DFT results

An In atom (bonded to 5 O; 2.55 Å from the defect) at interstitial H (charge -1; as a hydroxyl; nearest metals In at 2.6 Å, Zn at 2.6 Å, In at 2.6 Å, In at 2.9 Å and Zn at 2.9 Å) in indium zinc oxide (amorphous, 1 In per 1 Zn) was studied in HSE06 on r2SCAN geometries (remark: such values missed their lab check, which had only other elements; a learned potential made the glass; metals trap two of the electrons, and in HSE06 such forms are almost never as stable as charge +1; includes a lasting rearrangement of the glass), where its ¹¹⁵In quadrupolar coupling constant C_Q equals 293 MHz.